Calculated properties

According to PBEsol, thorium interfacial diffusion at the coincidence-lattice interface of Ir(111) against N-terminated WC-type TaN(0001) (16:13 heterointerface supercell, azimuthal angle 13.9°, misfit strain of 2.7% and 2.7% accommodated in TaN) (remark: the same calculation in r2SCAN missed its lab check; an idealized interface) has an energy barrier for Th interstitial or interstitialcy migration along [1-21] of 3.21 eV.